Simulation summary

At the rev-vdW-DF2 level, the reaction RuH(PF2)(PF3)* → RuH(PF2)* + PF3* on Ru(0001) (remark: an earlier saddle may be higher) shows a ruthenium-fluorine distance in the activated complex (bond being broken) of 2.85 Å, a transition-state imaginary-mode wavenumber with immobile slab atoms, sign dropped of 87 cm^-1, a q_ads(TS), net Bader charge of -0.48 e and a ΔZPE‡ (forward) of -0.04 eV.